## monoclinic AuCu4Ag2In2 (space group C2/m)
r2SCAN results
remark: doubtful: the cell and its end members may not have kept one structure
mixing energy relative to AuAg6In2 and AuCu6In2 in the C2/m structure: 38.60 meV atom⁻¹